Simulation summary

C [Fd-3m], Zr on C's site, charge -1, spin 1/2, about D2d symmetry, nucleus: C with 4 C at 1.53 to 1.57 Å, 2.96 Å from the atom with the most spin, mean of 8 alike | PBEsol on HSE06 geometries | ¹³C isotropic hyperfine parameter a_iso: 9.17 MHz | b(¹³C) (where A∥ = a + 2b): 0.37 MHz | spin-up minus spin-down electron count in the atom's Voronoi cell: 0.010 electrons